[r2SCAN] Mg₃SbAs in #67 (remark: doubtful: the cell and its end members may not have kept one structure): ΔE_mix vs. Pn3̄m Mg₃As₂ and Pn3̄m Mg₃Sb₂ = 7.648 meV per atom